Au3Cu in Pmmn by DFT-LDA -> density of states N(E) averaged over approximately EF ± 0.2 eV 0.308 states/eV per atom
Sc4AsTe4 in #87 by revTPSS -> density of states N(E) averaged over approximately EF ± 0.2 eV 0.385 states/eV per atom
AgTeS2 in #31 by r2SCAN meta-GGA (remark: doubtful: the average over energy may be far from the value at the Fermi level itself, and can even change the other way) -> density of states N(E) averaged over approximately EF ± 0.2 eV 0.178 states/eV per atom
TaSe2 in #166, +1.6% uniaxial strain along [1-100] by MS1 -> density of states N(E) averaged over approximately EF ± 0.2 eV 0.553 states/eV per atom, average electron speed at the Fermi level 4.905 10⁵ m/s
Zr2CrRh in #65 by BEEF-vdW -> density of states N(E) averaged over approximately EF ± 0.2 eV 0.911 states/eV per atom, spin polarization near the Fermi level -58.74 %, largest single-site spin moment (m_max) 1.143 μB
Ti5MnRh4 in #123 by r2SCAN meta-GGA -> density of states N(E) averaged over approximately EF ± 0.2 eV 0.666 states/eV per atom
MgRh4In3 in #65 by r2SCAN meta-GGA -> density of states N(E) averaged over approximately EF ± 0.2 eV 0.192 states/eV per atom
HfNi2Zn in P4/mmm by MS0 -> density of states N(E) averaged over approximately EF ± 0.2 eV 0.620 states/eV per atom, average electron speed at the Fermi level 4.154 10⁵ m/s